Simulation summary

- Ta2Nb4As3Bi3 (#8): r2SCAN mean density of states in a window of roughly ±0.4 eV centred on EF 0.407 states/eV per atom
- AgCu2AlTe4 (#121): MACE-MPA-0 (machine-learned potential) Hill shear modulus 11.39 GPa, polycrystalline Young's modulus (Hill) 31.54 GPa, elastic constant C11 56.31 GPa, elastic constant C12 41.25 GPa, elastic constant C13 40.02 GPa, elastic constant C33 53.93 GPa